DFT results

Calculations on BaHf6N8 (No. 162) with DFT (r2SCAN) yield a mass density of 8.66 g/cm3, a formation energy with respect to competing phases of 118 meV/atom and an E_coh of 6.93 eV atom⁻¹.
With r2SCAN+rVV10, we obtain for CsTi6Sb8 (No. 191) a mass density of 5.97 g/cm3, a formation energy with respect to competing phases of 27 meV/atom, an E_coh of 4.04 eV atom⁻¹ and a density of states at the Fermi level of 0.52 per eV per atom.
Calculations on Ti2MnFe3Si2 (R3m) with DFT (r2SCAN) yield a mass density of 6.82 g/cm3, a formation energy with respect to competing phases of 57 meV/atom, an E_coh of 4.95 eV atom⁻¹ and a density of states at the Fermi level of 0.51 per eV per atom.
Calculations on GaAsSe (No. 166) with DFT (r2SCAN) yield a mass density of 4.71 g/cm3, a formation energy with respect to competing phases of 45 meV/atom and an E_coh of 3.19 eV atom⁻¹.
With DFT (r2SCAN), we obtain for Os4Ir5 (I4/mmm) a mass density of 22.48 g/cm3, a formation energy with respect to competing phases of 37 meV/atom, an E_coh of 7.54 eV atom⁻¹ and a density of states at the Fermi level of 0.80 per eV per atom.
Calculations on Sn2TeSe (Pmc21) with optB88-vdW yield a mass density of 5.96 g/cm3 and a formation energy with respect to competing phases of 29 meV/atom.
With r2SCAN+U, we obtain for murdochite-type Ni6MnO8 a mass density of 6.14 g/cm3 and a formation energy with respect to competing phases of 1 meV/atom.
Calculations on Hg5CdTe2S4 (No. 5) with r2SCAN+rVV10 yield a mass density of 7.37 g/cm3, a formation energy with respect to competing phases of 41 meV/atom and an E_coh of 2.11 eV atom⁻¹.